DFT results

Within r²SCAN+rVV10, monoclinic As2BRb3 (C2/c, monoclinic) is found to have a highest phonon frequency of 1025 cm-1, a highest longitudinal phonon frequency at gamma of 1025 cm-1, a mean phonon frequency of 164 cm-1, a Debye temperature of the mean phonon frequency of 315 K, a widest phonon gap of 634 cm-1 and a zero point energy of 30.6 meV/atom. orthorhombic magnesium cobalt tin oxide MgCoSnO4 (Imma, orthorhombic) was studied in r²SCAN+U, where its highest phonon frequency equals 673 cm-1, its highest longitudinal phonon frequency at gamma equals 673 cm-1, its mean phonon frequency equals 364 cm-1, its Debye temperature of the mean phonon frequency equals 698 K, its widest phonon gap equals 0 cm-1 and its zero point energy equals 67.7 meV/atom.